Simulation summary

Q: What does r2SCAN-D4//ωB97X-D3(BJ) give for gaseous TaOI2 (name: diiodooxotantalum) (remark: not checked against measurements; a ground state's spin is unsure)?
A: The adiabatic EA is 1.95 eV.

Task: estimate the ωB97M-V//ωB97X-D3(BJ) result for gaseous Zr(OEt)4 (name: tetraethoxozirconium) (remark: not checked against measurements; the ion is at best metastable).
Answer: adiabatic EA -0.48 eV and anion vertical electron detachment energy (VEDE) 0.99 eV

Task: estimate the ωB97M-V//ωB97X-D3(BJ) result for gaseous GeH2(OiPr) (name: dihydrido(isopropoxo)germanium) (remark: not checked against measurements).
Answer: adiabatic EA 1.86 eV

Task: estimate the ωB97M-V//ωB97X-D3(BJ) result for gaseous AlMe2Br (name: bromodimethylaluminium) (remark: not checked against measurements).
Answer: adiabatic EA 0.31 eV and anion vertical electron detachment energy (VEDE) 1.26 eV

Task: estimate the CCSD(T)//ωB97X-D3(BJ) result for gaseous AlH3(PMe3) (name: trihydrido(trimethylphosphine)aluminium) (remark: not checked against measurements; the ion is at best metastable; a dipole-bound anion wouldn't show in this basis).
Answer: adiabatic electron affinity (optimised anion fragmented but still loosely held together) -0.46 eV

Q: What does ωB97M-V//ωB97X-D3(BJ) give for gaseous C8H23O4Si4 (SMILES [CH2][Si]1(C)O[Si](C)(C)O[Si](C)(C)O[Si](C)(C)O1) (remark: not checked against measurements)?
A: The adiabatic EA is 1.44 eV.

Q: What does r2SCAN-D4//ωB97X-D3(BJ) give for gaseous InMe3(thf) (name: trimethyl(tetrahydrofuran)indium) (remark: not checked against measurements; the ion is at best metastable; a dipole-bound anion wouldn't show in this basis)?
A: The adiabatic electron affinity (optimised anion fragmented but still loosely held together) is 0.01 eV.

Q: What does PBE0-D3(BJ)//ωB97X-D3(BJ) give for gaseous SiF3(OiPr) (name: trifluoro(isopropoxy)silane) (remark: not checked against measurements; the ion is at best metastable; a dipole-bound anion wouldn't show in this basis)?
A: The adiabatic EA is -0.60 eV.

Q: What does B2GP-PLYP-D3(BJ)//ωB97X-D3(BJ) give for gaseous Al(NEtMe)3 (name: tris(ethylmethylamido)aluminium) (remark: not checked against measurements; the ion is at best metastable)?
A: The adiabatic EA is -0.26 eV and the anion vertical electron detachment energy (VEDE) is 0.86 eV.

Task: estimate the PBE0-D3(BJ)//ωB97X-D3(BJ) result for gaseous CF3CHFCHF2 (name: 1,1,1,2,3,3-hexafluoropropane) (remark: not checked against measurements).
Answer: adiabatic electron affinity EA_ad (pronounced bond stretching in the anion) 0.10 eV and VDE (anion optimizes to a highly stretched structure) 3.29 eV

Task: estimate the CCSD(T)//ωB97X-D3(BJ) result for gaseous TeO (name: tellurium monoxide).
Answer: adiabatic EA 1.69 eV

Q: What does ωB97M-V//ωB97X-D3(BJ) give for gaseous SeH(tBu) (name: (tert-butyl)hydridoselenium) (remark: not checked against measurements; the ion is at best metastable)?
A: The adiabatic electron affinity (optimised anion fragmented but still loosely held together) is -0.15 eV.

Q: What does r2SCAN-D4//ωB97X-D3(BJ) give for gaseous Hacnac (name: 4-methylamino-3-penten-2-one) (remark: this method's mean absolute error is over its lab check's limit; more diffuse functions might bind the anion more; the ion is at best metastable; a dipole-bound anion wouldn't show in this basis)?
A: The adiabatic EA is -0.27 eV.

Q: What does PBE0-D3(BJ)//ωB97X-D3(BJ) give for gaseous CHF2I (name: difluoroiodomethane) (remark: not checked against measurements)?
A: The adiabatic electron affinity (optimised anion fragmented but still loosely held together) is 1.21 eV and the VDE (fragmented anion, loosely held together) is 3.34 eV.

Q: What does B2GP-PLYP-D3(BJ)//ωB97X-D3(BJ) give for gaseous PH2(CF3) (name: (trifluoromethyl)phosphine) (remark: not checked against measurements; the ion is at best metastable)?
A: The adiabatic EA is -0.64 eV and the anion vertical electron detachment energy (VEDE) is 1.20 eV.

Q: What does ωB97M-V//ωB97X-D3(BJ) give for gaseous (CF3)2COH (remark: not checked against measurements)?
A: The adiabatic EA is 2.10 eV.

Q: What does CCSD(T)//ωB97X-D3(BJ) give for gaseous Si(iPr)F2 (name: difluoro(isopropyl)silicon)?
A: The adiabatic EA is 1.70 eV.

Task: estimate the B2GP-PLYP-D3(BJ)//ωB97X-D3(BJ) result for gaseous CF3CHFCF3 (name: 1,1,1,2,3,3,3-heptafluoropropane) (remark: not checked against measurements).
Answer: adiabatic electron affinity EA_ad (pronounced bond stretching in the anion) 0.16 eV and VDE (anion optimizes to a highly stretched structure) 3.18 eV

Task: estimate the B2GP-PLYP-D3(BJ)//ωB97X-D3(BJ) result for gaseous BCl3(NMe3) (name: trichloro(trimethylamine)boron) (remark: not checked against measurements; the ion is at best metastable; a dipole-bound anion wouldn't show in this basis).
Answer: adiabatic electron affinity (optimised anion fragmented but still loosely held together) -0.67 eV

Q: What does CCSD(T)//ωB97X-D3(BJ) give for gaseous InMe(NH2) (name: amido(methyl)indium) (remark: not checked against measurements; a structure keeps a stray imaginary mode)?
A: The adiabatic EA is 1.56 eV and the anion vertical electron detachment energy (VEDE) is 1.77 eV.

Q: What does ωB97M-V//ωB97X-D3(BJ) give for gaseous ZnMe(SMe2) (name: (dimethyl sulfide)(methyl)zinc) (remark: not checked against measurements)?
A: The adiabatic electron affinity (optimised anion fragmented but still loosely held together) is 0.85 eV.

Q: What does ωB97M-V//ωB97X-D3(BJ) give for gaseous CH3CH2CH2CH2CH2CH2NH (remark: not checked against measurements)?
A: The adiabatic EA is 0.68 eV.

Task: estimate the B2GP-PLYP-D3(BJ)//ωB97X-D3(BJ) result for gaseous HfEt (name: ethylhafnium) (remark: not checked against measurements; more diffuse functions might bind the anion more; the ion is at best metastable).
Answer: adiabatic EA 0.00 eV and anion vertical electron detachment energy (VEDE) 0.04 eV

Q: What does ωB97M-V//ωB97X-D3(BJ) give for gaseous (CH3)2SiNH (remark: not checked against measurements; the ion is at best metastable)?
A: The adiabatic EA is -0.02 eV.

Task: estimate the CCSD(T)//ωB97X-D3(BJ) result for gaseous SeO (name: selenium monoxide).
Answer: adiabatic EA 1.42 eV

Task: estimate the ωB97M-V//ωB97X-D3(BJ) result for gaseous Ta(NEt)H2 (name: (ethylimido)dihydridotantalum) (remark: not checked against measurements; a ground state's spin is unsure).
Answer: adiabatic EA 0.82 eV

Task: estimate the ωB97M-V//ωB97X-D3(BJ) result for gaseous SeHMe (name: hydrido(methyl)selenium) (remark: not checked against measurements; the ion is at best metastable).
Answer: adiabatic electron affinity (optimised anion fragmented but still loosely held together) -0.49 eV

Task: estimate the ωB97M-V//ωB97X-D3(BJ) result for gaseous CH3CH2CH2CHCHCH2 (remark: not checked against measurements).
Answer: adiabatic EA 0.52 eV

Q: What does r2SCAN-D4//ωB97X-D3(BJ) give for gaseous TeOF4 (name: tetrafluorooxotellurium) (remark: this method's mean absolute error is over its lab check's limit)?
A: The adiabatic EA is 3.83 eV.

Task: estimate the ωB97M-V//ωB97X-D3(BJ) result for gaseous PtHMe2 (name: hydridodimethylplatinum) (remark: not checked against measurements).
Answer: adiabatic EA 2.07 eV

Q: What does ωB97M-V//ωB97X-D3(BJ) give for gaseous SiH2N (remark: not checked against measurements)?
A: The adiabatic EA is 1.67 eV.

Q: What does PBE0-D3(BJ)//ωB97X-D3(BJ) give for gaseous AsH2(CF3) (name: (trifluoromethyl)arsine) (remark: not checked against measurements; the ion is at best metastable)?
A: The adiabatic EA is -0.23 eV and the anion vertical electron detachment energy (VEDE) is 1.33 eV.